Calculated properties

With r2SCAN+SOC, we obtain for the point defect As$_\text{Si}$ (site 5 of 8) in Ge$_3$Si$_8$C (P3m1) (site fraction 1/32) (remark: doubtful: it includes the strain energy of another functional's geometry) a substitutional energy of 0.08 eV.
With AM05, we obtain for the point defect Y$_\text{Pb}$ in rock-salt PbSe (Fm$\bar{3}$m) (site fraction 1/16) (remark: doubtful: it includes the strain energy of another functional's geometry) a substitutional energy of -2.63 eV.
With MACE-MPA-0+D3(BJ) (machine-learned potential), we obtain for the point defect Sr$_\text{Cs}$ in CsCl$_2$ (I4/mmm) (site fraction 1/10) (remark: doubtful: the cell's symmetry or starting geometry may have kept it from a lower structure) a substitutional energy of -2.94 eV.
With DFT (r2SCAN), we obtain for the point defect Te$_\text{P}$ in B$_2$NP (Pmc2$_1$) (site fraction 1/16) a substitutional energy of 5.95 eV.